Computed values

According to r2SCAN+rVV10, RuCo<sub>3</sub>Mo<sub>4</sub>W<sub>2</sub> (Amm2) (remark: doubtful: the cell and its end members may not have kept one structure) has a formation energy referenced to the I4mm phases of WMo<sub>2</sub>Co<sub>2</sub> and WMo<sub>2</sub>Ru<sub>2</sub> of -6.869 meV atom⁻¹.

At the r2SCAN+rVV10 level, Ru<sub>3</sub>CoMo<sub>4</sub>W<sub>2</sub> (Amm2) (remark: doubtful: the cell and its end members may not have kept one structure) shows a formation energy referenced to the I4mm phases of WMo<sub>2</sub>Co<sub>2</sub> and WMo<sub>2</sub>Ru<sub>2</sub> of -30.72 meV atom⁻¹.

According to r2SCAN+rVV10, RuCoMo<sub>2</sub>W (Fmm2) (remark: doubtful: the cell and its end members may not have kept one structure) has a formation energy referenced to the I4mm phases of WMo<sub>2</sub>Co<sub>2</sub> and WMo<sub>2</sub>Ru<sub>2</sub> of 27.74 meV atom⁻¹.